Computed values

With r2SCAN, we obtain for CuGaSe<sub>2</sub> (P3m1) a second-order elastic constant C<sub>11</sub> of 98.0 GPa, a second-order elastic constant C<sub>12</sub> of 54.2 GPa, a second-order elastic constant C<sub>13</sub> of 35.3 GPa, a second-order elastic constant C<sub>33</sub> of 131 GPa, a second-order elastic constant C<sub>44</sub> of 21.0 GPa and a second-order elastic constant C<sub>14</sub> of -1.9 GPa. With r2SCAN, we obtain for AgZnAsS<sub>3</sub> (Cc) a second-order elastic constant C<sub>44</sub> of 19.2 GPa, a second-order elastic constant C<sub>55</sub> of 18.5 GPa, a second-order elastic constant C<sub>66</sub> of 29.5 GPa, a second-order elastic constant C<sub>15</sub> of 2.6 GPa, a second-order elastic constant C<sub>25</sub> of -7.1 GPa and a second-order elastic constant C<sub>35</sub> of -8.4 GPa. Calculations on La2SnO (P4/nmm) with r²SCAN+rVV10 yield a second-order elastic constant C<sub>11</sub> of 107 GPa, a second-order elastic constant C<sub>12</sub> of 79.1 GPa, a second-order elastic constant C<sub>13</sub> of 30.9 GPa, a second-order elastic constant C<sub>33</sub> of 140 GPa, a second-order elastic constant C<sub>44</sub> of 27.2 GPa and a second-order elastic constant C<sub>66</sub> of 60.3 GPa. Calculations on La<sub>2</sub>GeSb (Cmcm) with r²SCAN+rVV10 yield a second-order elastic constant C<sub>11</sub> of 119 GPa, a second-order elastic constant C<sub>12</sub> of 29.1 GPa, a second-order elastic constant C<sub>13</sub> of 61.0 GPa, a second-order elastic constant C<sub>22</sub> of 100 GPa, a second-order elastic constant C<sub>23</sub> of 20.3 GPa and a second-order elastic constant C<sub>33</sub> of 99.7 GPa. Calculations on TiPd3Cu (Cmcm) with r2SCAN yield a second-order elastic constant C<sub>11</sub> of 242 GPa, a second-order elastic constant C<sub>12</sub> of 147 GPa, a second-order elastic constant C<sub>13</sub> of 153 GPa, a second-order elastic constant C<sub>22</sub> of 245 GPa, a second-order elastic constant C<sub>23</sub> of 152 GPa and a second-order elastic constant C<sub>33</sub> of 240 GPa. Calculations on Y2ScInS6 (R3) with r2SCAN yield a second-order elastic constant C<sub>15</sub> of 3.3 GPa. Calculations on SrZn2Ga2 (I4/mmm) with r2SCAN yield a second-order elastic constant C<sub>11</sub> of 128 GPa, a second-order elastic constant C<sub>12</sub> of 10.0 GPa, a second-order elastic constant C<sub>13</sub> of 40.4 GPa, a second-order elastic constant C<sub>33</sub> of 109 GPa, a second-order elastic constant C<sub>44</sub> of 43.7 GPa and a second-order elastic constant C<sub>66</sub> of 31.4 GPa. Calculations on KAg2PSeS3 (Cm) with r2SCAN yield a second-order elastic constant C<sub>46</sub> of -1.3 GPa. Calculations on Ba<sub>6</sub>PtAgIn (P312) with r2SCAN yield a second-order elastic constant C<sub>11</sub> of 25.7 GPa, a second-order elastic constant C<sub>12</sub> of 12.3 GPa, a second-order elastic constant C<sub>13</sub> of 12.0 GPa, a second-order elastic constant C<sub>33</sub> of 22.5 GPa, a second-order elastic constant C<sub>44</sub> of 7.1 GPa and a second-order elastic constant C<sub>15</sub> of 1.7 GPa. Calculations on Pd<sub>7</sub>Se<sub>2</sub> (P2<sub>1</sub>/c) with r2SCAN yield a second-order elastic constant C<sub>46</sub> of -0.4 GPa. With r2SCAN, we obtain for NbPd<sub>2</sub>Pt (Pmmn) a second-order elastic constant C<sub>11</sub> of 368 GPa, a second-order elastic constant C<sub>12</sub> of 140 GPa, a second-order elastic constant C<sub>13</sub> of 168 GPa, a second-order elastic constant C<sub>22</sub> of 398 GPa, a second-order elastic constant C<sub>23</sub> of 158 GPa and a second-order elastic constant C<sub>33</sub> of 349 GPa. Calculations on C<sub>11</sub>H<sub>10</sub>Cu<sub>2</sub>I<sub>2</sub>N<sub>2</sub>S (P-1) with r²SCAN+rVV10 yield a second-order elastic constant C<sub>24</sub> of -4.4 GPa, a second-order elastic constant C<sub>25</sub> of -1.3 GPa, a second-order elastic constant C<sub>26</sub> of 1.3 GPa, a second-order elastic constant C<sub>34</sub> of -1.0 GPa, a second-order elastic constant C<sub>35</sub> of 1.2 GPa and a second-order elastic constant C<sub>36</sub> of 1.4 GPa.